Simulation summary

wurtzite ZnS with Ca on 25% of the cation sites, stress-free, one quasi-random Zn36Ca12S48 cell by DFT-PBEsol (remark: not checked against measurements) → static relative permittivity εr normal to c at constant strain 9.55, ε33^S (static) 11.01, optical dielectric constant normal to the c-axis 5.59, extraordinary component of the high-frequency dielectric tensor, E ∥ c 5.72
wurtzite GaN with Li on 8.33% of the cation sites and Zr on 16.7% of the cation sites, stress-free, one quasi-random Ga36Zr8Li4N48 cell by r²SCAN+rVV10 (remark: not checked against measurements) → static relative permittivity εr normal to c at constant strain 11.00, ε33^S (static) 13.45